Simulation summary

| compound | symmetry | functional | result |
|---|---|---|---|
| AlSiO3 | P-31m | DFT (r2SCAN) | single-crystal elastic constant C11 387 GPa; single-crystal elastic constant C12 99.8 GPa; single-crystal elastic constant C13 76.2 GPa; single-crystal elastic constant C33 260 GPa; single-crystal elastic constant C44 63.6 GPa; single-crystal elastic constant C15 -22.7 GPa |
| Hf2Co3Sn2 | #160 | DFT (r2SCAN) | single-crystal elastic constant C11 254 GPa; single-crystal elastic constant C12 103 GPa; single-crystal elastic constant C13 88.5 GPa; single-crystal elastic constant C33 257 GPa; single-crystal elastic constant C44 82.1 GPa; single-crystal elastic constant C14 -5.7 GPa |